Simulation summary

Within r²SCAN, harmonic, LiLa(CN2)2 (space group #140) is found to have a min. optical phonon freq. at Γ (DFT-r2SCAN, neg. if imag.) of 97 cm-1, a r2SCAN wavenumber of the highest optical mode at Γ excluding the non-analytical term of 2070 cm-1, a r2SCAN frequency of the softest cell-doubling mode (imaginary shown as negative) of -18 cm-1, a largest imaginary phonon frequency (r2SCAN, given as negative, 0 if none) of -18 cm-1 and a highest frequency in the r²SCAN phonon dispersion of 2231 cm-1.

Within HSE06 hybrid DFT, BaB4O7 (space group #5) is found to have a theoretical band gap Eg of 8.6 eV.